Simulation summary

Crystal	System	Method	Remark	Result
amorphous multicomponent oxide with In, Ga and Zn cations in a mole ratio of 1:2:1	Ga atom (bonded to 4 O; 3.91 Å from the defect) at an O vacancy (charge +2; the missing O was bonded to 1 In, 1 Ga and 1 Zn; nearest metals Zn at 2.1 Å, Ga at 2.7 Å, In at 2.9 Å, Zn at 3.4 Å and Ga at 3.5 Å)	LAK on r2SCAN geometries	such values missed their lab check; a learned potential made the glass; includes a lasting rearrangement of the glass	gallium-71 quadrupolar coupling C_Q -17.1 MHz
the gas-phase ion-pair formation e⁻ + AlHFCl → AlFCl⁺ + H⁻ + e⁻	-	ωB97M-V//ωB97X-D3(BJ)	not checked against measurements	thermochemical threshold at 0 K 11.01 eV
O-enriched TiN(001)/monoclinic ZrO₂(010)/TiN(001) heterostructure (O excess of 5.5 nm⁻²)	Zr atom (bonded to 6 O at 2.00 to 2.46 Å and 1 Cl at 2.47 Å; bonded to the added Cl; 3.4 Å into the monoclinic ZrO2(010) from the electrode's outer plane) at Cl on O's site (2.1 Å into the monoclinic ZrO2(010) from the electrode's outer plane) in a stack	PBEsol ΔSCF on r2SCAN geometries	atoms' shifts narrowly missed their lab check; one small model of the interface; without the defect, a final state screened by an electron from the metal, up to 1 eV under the poorly screened one; a final state screened by an electron from the metal, up to 1 eV under the poorly screened one	ΔBE (Zr 3d, same atom, with defect minus without) -0.08 eV; initial-state term of ΔEB(Zr 3d) relative to the same atom in the defect-free model -0.09 eV; final-state contribution to the Zr 3d core-level shift relative to the same atom without the defect 0.01 eV
Be-doped polar orthorhombic ZrO₂ (Pca2₁) with Be on 6.25% of cation sites and charge-compensating vacancies on 3.12% of O sites	zero stress, single Zr₃₀Be₂O₆₂ SQS, single domain, axis 1 ∥ long axis, axis 3 ∥ P (fluorite reference)	r2SCAN	not checked against measurements	piezoelectric strain constant d33 -0.7 pm/V; piezoelectric strain constant d31 -3.3 pm/V; piezoelectric strain constant d32 -2.4 pm/V; piezoelectric strain constant d15 -3.1 pm/V; piezoelectric strain constant d24 8.2 pm/V; substrate-clamped piezoelectric response d33,f along c -2.36 pm/V
gaseous tris(tert-butoxy)(hydroxy)silane (Si(OH)(OtBu)3)	O atom (bonded to C and Si; one of 3 alike), isolated gas-phase molecule	RPBE ΔSCF on r2SCAN+rVV10 geometries	-	O 1s photoelectron peak position on a vacuum-referenced binding-energy scale calibrated with one experimental line 536.99 eV; shift in O 1s core ionisation energy relative to oxygen attached to 2 H in H₂O gas -2.91 eV
unsupported 5-cation-layer Hf₀.₅Zr₀.₅O₂ (1̄11) slab cleaved from the monoclinic P21/c phase	3 H₂O adsorbed on each side of the slab per 44 Å² cell, alternating Hf and Zr cation planes	r2SCAN+rVV10	not checked against measurements	d_1,2 (cation layers numbered from the surface, mean of both surfaces) 3.143 Å; d_2,3 (cation layers numbered from the surface, mean of both surfaces) 3.154 Å
Ir(111)-(2×2) with 0.25 ML of O in fcc sites	C atom (bonded to 3 H and Pt; 5.4 Å above the adsorbate-free surface's top heavy atom) of intact adsorbed Pt(MeCp)Me3, θ = 0.98 nm⁻²	r2SCAN+rVV10	-	internuclear distance of the carbon-hydrogen bond 1.09 Å; internuclear distance of the carbon-platinum bond 2.05 Å
perovskite-type SrTiO₃	(110) film at -1% biaxial strain, space group Imm2	r2SCAN+rVV10	not checked against measurements	E(strained) − E(stress-free) 11.4 meV per formula unit; mean of the two in-plane principal stresses (tension taken as positive) -3.5 GPa
Hf₀.₅Zr₀.₅O₂:Gd,Ti (P21/c monoclinic), Gd on 12.5% and Ti on 6.25% of cation sites, compensating vacancies on 3.12% of O sites	zero stress, one Hf₁₃Zr₁₃Gd₄Ti₂O₆₂ special quasirandom structure (SQS)	r2SCAN+rVV10	not checked against measurements	short lattice constant of the pseudocubic cell 5.156 Å; length of the middle pseudocubic axis 5.237 Å; length of the longest pseudocubic cell edge 5.268 Å
amorphous Al₂O₃ with 7.2 OH/nm²	reaction [C11H19O2]* + Mo(CO)6 → [C11H19O2]Mo(CO)5* + CO at a full inhibitor layer of 2,2,6,6-tetramethyl-3,5-heptanedione (enol) (bound by Hthd + OH* → C11H19O2* + H2O; 1.8 per nm²), cell footprint 1.11 nm², gas pressure set to 10 Pa	transition-state theory on optB88-vdW//r2SCAN+rVV10	not checked against measurements; one patch of a glass that a learned potential made; the slab has a lower form; with estimated vibrations	log10 of the site-normalized net reaction rate in s⁻¹ at 150 °C, with competing channels neglected -17.7; log10 of the site-normalized net reaction rate in s⁻¹ at 250 °C, with competing channels neglected -14.4; log10 of the site-normalized net reaction rate in s⁻¹ at 350 °C, with competing channels neglected -12.1
gaseous Ru(EtCp)(CO)2⁺	rearranged, cation of: dicarbonyl(ethylcyclopentadienyl)ruthenium	ωB97M-V//ωB97X-D3(BJ)	-	spin multiplicity of the ground state 1
clean Si(001)-2×1	band of the rock of AsH2 bonded to Si (one mode per cell) at the reacting site after the step AsH3(g) → AsH2* + H* (at the two atoms of one dimer (bare Si and bare Si)), 2.4 nm² cell	PBEsol	not checked against measurements; the product may have lower forms; rough, from few k-points	per-cell infrared absorption intensity summed over x and y in the surface plane 60 km/mol